Calculated properties

TM run on TiSnS₂Se₂ (Imm2), point defect Sb_Ti, substitution level 1/6 finished: DOS within ~0.4 eV of EF = 0.274 states/eV per atom
DFT-PBEsol run on manganese (P6₃/mmc), point defect Ni_Mn (site 1 of 2), dopant: Ni, 16.7% (remark: doubtful: the average over energy may be far from the value at the Fermi level itself, and can even change the other way) finished: DOS within ~0.4 eV of EF = 1.385 states/eV per atom
HSE06+D3(BJ) run on TaMoS2Se2 (Pmc21), neutral S vacancy (next to 1 Mo and 2 Ta), 24-atom cell finished: DOS within ~0.4 eV of EF = 0.230 states/eV per atom
HSEsol run on LaFe₂ (Fd3̄m) finished: DOS within ~0.4 eV of EF = 0.667 states/eV per atom, spin polarization near the Fermi level = -25.22 %, largest atomic spin magnetic moment = 2.910 μB